When MoGeSi [P2$_1$/m] (+3% uniaxial strain along [100], other dimensions held) is calculated with PBE, the mean distance to the closest neighbouring atom is 2.578 Å, the distance from germanium to the closest atom in its first coordination shell is 2.547 Å and the maximum first-shell bond length around germanium is 3.115 Å.
When Cd$_2$ZnS$_2$Se [Imm2] (-3.6% uniaxial strain along [010], other dimensions held) is calculated with PBEsol, the mean distance to the closest neighbouring atom is 2.381 Å, the distance from zinc to the closest atom in its first coordination shell is 2.287 Å and the maximum first-shell bond length around zinc is 2.431 Å.
We ran PBEsol on GeSi7 [Cm] (on the lattice of SnSi7) and found that its mean distance to the closest neighbouring atom is 2.401 Å and its average Ge-site bond length (4 nearest neighbors) is 2.438 Å.
We ran PBE on T′-La$_4$Ni$_3$O$_8$ (+2% biaxial strain in the (100) plane, other dimensions held) and found that its mean distance to the closest neighbouring atom is 2.175 Å, its distance from lanthanum to the closest atom in its first coordination shell is 2.383 Å and its maximum first-shell bond length around lanthanum is 2.693 Å.
When a 2D form of InS (+4.5% uniaxial strain along a shortest lattice vector) is calculated with PBEsol, the mean distance to the closest neighbouring atom is 2.515 Å, the thickness t measured between outermost atomic centres is 5.089 Å, the distance from sulfur to the closest atom in its first coordination shell is 2.515 Å, the maximum first-shell bond length around sulfur is 2.541 Å and the resulting in-plane strain in the transverse direction is -1.399 %.
We ran PBEsol on ordered In$_{0.4}$Ga$_{0.6}$N [C2] (-3% uniaxial strain along [010], other dimensions held) and found that its mean distance to the closest neighbouring atom is 1.971 Å, its distance from gallium to the closest atom in its first coordination shell is 1.929 Å and its maximum first-shell bond length around gallium is 1.949 Å.
We ran rVV10 on ordered W$_{0.25}$Mo$_{0.75}$Se$_{0.5}$Te$_{1.5}$ [P3m1] (+1.5% uniaxial strain along [0001], other dimensions held) and found that its mean distance to the closest neighbouring atom is 2.707 Å, its distance from tungsten to the closest atom in its first coordination shell is 2.607 Å and its maximum first-shell bond length around tungsten is 2.767 Å.
When RuNiAl2 [P4/mmm] (+3% biaxial strain in the (001) plane, other dimensions held) is calculated with PBEsol, the mean distance to the closest neighbouring atom is 2.584 Å, the distance from ruthenium to the closest atom in its first coordination shell is 2.581 Å and the maximum first-shell bond length around ruthenium is 3.062 Å.
We ran PBEsol on LaLuO$_3$ [P3m1] (on the lattice of LaGdO3) and found that its mean distance to the closest neighbouring atom is 2.276 Å and its average Lu-site bond length (4 nearest neighbors) is 2.195 Å.
When ordered PbS$_{0.875}$Se$_{0.125}$ [P2/m] (+1.5% biaxial strain in the (001) plane, other dimensions held) is calculated with r2SCAN, the mean distance to the closest neighbouring atom is 3.020 Å, the distance from sulfur to the closest atom in its first coordination shell is 3.007 Å and the maximum first-shell bond length around sulfur is 3.040 Å.
When Ir$_3$Pt [Pm-3m] (on the lattice of Ni3Pt) is calculated with PBEsol, the mean distance to the closest neighbouring atom is 2.546 Å and the average Ir-site bond length (12 nearest neighbors) is 2.546 Å.
We ran PBE on a 2D form of HfSnS$_2$Se$_2$ (+3% biaxial strain in its plane) and found that its mean distance to the closest neighbouring atom is 2.570 Å, its thickness t measured between outermost atomic centres is 3.133 Å, its distance from sulfur to the closest atom in its first coordination shell is 2.462 Å and its maximum first-shell bond length around sulfur is 3.305 Å.
When a 2D form of CdSnS$_3$ (+1.5% biaxial strain in its plane) is calculated with PBEsol, the mean distance to the closest neighbouring atom is 2.548 Å, the thickness t measured between outermost atomic centres is 6.091 Å, the distance from tin to the closest atom in its first coordination shell is 2.616 Å and the maximum first-shell bond length around tin is 2.670 Å.
We ran PBE+D3(BJ) on ordered Mo$_{0.25}$W$_{0.75}$S$_{1.5}$Se$_{0.5}$ [Cm] (+1.6% uniaxial strain along [001], other dimensions held) and found that its mean distance to the closest neighbouring atom is 2.430 Å, its distance from sulfur to the closest atom in its first coordination shell is 2.403 Å and its maximum first-shell bond length around sulfur is 2.427 Å.
When AgAuTe [Cmcm] (-4.5% uniaxial strain along [001], other dimensions held) is calculated with PBEsol, the mean distance to the closest neighbouring atom is 2.700 Å, the distance from gold to the closest atom in its first coordination shell is 2.694 Å and the maximum first-shell bond length around gold is 2.906 Å.
We ran PBEsol on MgInAlO$_4$ [R3m] (+1.6% biaxial strain in the (0001) plane, other dimensions held) and found that its mean distance to the closest neighbouring atom is 1.960 Å, its distance from aluminum to the closest atom in its first coordination shell is 1.862 Å and its maximum first-shell bond length around aluminum is 1.927 Å.
We ran PBEsol on Pd [Fm-3m] (+2% biaxial strain in the (001) plane, other dimensions held) and found that its mean distance to the closest neighbouring atom is 2.768 Å, its distance from palladium to the closest atom in its first coordination shell is 2.768 Å and its maximum first-shell bond length around palladium is 2.795 Å.
When Ba$_2$AlTaO$_6$ [P4/mmm] (on the lattice of Sr2AlTaO6) is calculated with PBEsol, the mean distance to the closest neighbouring atom is 2.091 Å and the average Ba-site bond length (12 nearest neighbors) is 2.771 Å.
We ran r2SCAN on a 2D form of Sn$_2$W$_2$MoS$_{10}$ and found that its mean distance to the closest neighbouring atom is 2.438 Å, its thickness t measured between outermost atomic centres is 3.132 Å, its unit-cell edge length a is 3.319 Å, its cell length b is 30.41 Å and its average Sn-site bond length (6 nearest neighbors) is 2.635 Å.
When a 2D form of Bi$_2$S$_3$ is calculated with PBE, the mean distance to the closest neighbouring atom is 2.797 Å, the thickness t measured between outermost atomic centres is 6.640 Å, the unit-cell edge length a is 4.049 Å and the S-site bond distance averaged over the first neighbor shell is 2.873 Å.
When ThC [Fm-3m] (on the lattice of ThN) is calculated with r2SCAN, the mean distance to the closest neighbouring atom is 2.585 Å and the average C-site bond length (6 nearest neighbors) is 2.585 Å.
We ran PBE on Ta$_2$VMoP$_4$ [Pm] (+2% uniaxial strain along [010], other dimensions held) and found that its mean distance to the closest neighbouring atom is 2.454 Å, its distance from phosphorus to the closest atom in its first coordination shell is 2.414 Å and its maximum first-shell bond length around phosphorus is 3.009 Å.
We ran rev-vdW-DF2 on CdSc$_4$Te$_7$ [P-3m1] (on the lattice of GeSc4Te7) and found that its mean distance to the closest neighbouring atom is 2.892 Å and its average Cd-site bond length (6 nearest neighbors) is 3.008 Å.
We ran PBEsol on RbLaAu4O8 [I-4] (-3.6% biaxial strain in the (001) plane, other dimensions held) and found that its mean distance to the closest neighbouring atom is 2.066 Å, its distance from gold to the closest atom in its first coordination shell is 1.979 Å and its maximum first-shell bond length around gold is 1.992 Å.
We ran PBE on SnGeSe2 [R-3m] (+2.4% biaxial strain in the (0001) plane, other dimensions held) and found that its mean distance to the closest neighbouring atom is 2.946 Å, its distance from tin to the closest atom in its first coordination shell is 3.046 Å and its maximum first-shell bond length around tin is 3.046 Å.
When Al4As3Sb [Pmm2] is calculated with PBEsol (remark: doubtful), the mean distance to the closest neighbouring atom is 2.487 Å.
We ran PBE on HfZr2Ta3N6 [Pmm2] (+1% biaxial strain in the (010) plane, other dimensions held) and found that its mean distance to the closest neighbouring atom is 2.237 Å, its distance from tantalum to the closest atom in its first coordination shell is 2.201 Å and its maximum first-shell bond length around tantalum is 2.320 Å.
When ordered KCl$_{0.75}$Br$_{0.25}$ [R-3m] (+3% biaxial strain in the (0001) plane, other dimensions held) is calculated with PBEsol, the mean distance to the closest neighbouring atom is 3.211 Å, the distance from potassium to the closest atom in its first coordination shell is 3.198 Å and the maximum first-shell bond length around potassium is 3.300 Å.
When Li$_3$Bi [P6$_3$/mmc] (+2.4% uniaxial strain along [11-20], other dimensions held) is calculated with PBEsol, the mean distance to the closest neighbouring atom is 2.747 Å, the distance from lithium to the closest atom in its first coordination shell is 2.743 Å and the maximum first-shell bond length around lithium is 3.149 Å.
When SnZnO2 [P3m1] (on the lattice of CdZnO2) is calculated with PBEsol, the mean distance to the closest neighbouring atom is 2.050 Å and the average Sn-site bond length (4 nearest neighbors) is 2.263 Å.
When NaCl-type MgSe (+2.4% biaxial strain in the (111) plane, other dimensions held) is calculated with PBEsol, the mean distance to the closest neighbouring atom is 2.768 Å, the distance from selenium to the closest atom in its first coordination shell is 2.768 Å and the maximum first-shell bond length around selenium is 2.768 Å.
When ordered W$_{0.25}$Mo$_{0.75}$N [C2/m] (+4.5% shear strain between [100] and [010]) is calculated with r2SCAN, the mean distance to the closest neighbouring atom is 2.133 Å, the distance from molybdenum to the closest atom in its first coordination shell is 2.132 Å and the maximum first-shell bond length around molybdenum is 2.241 Å.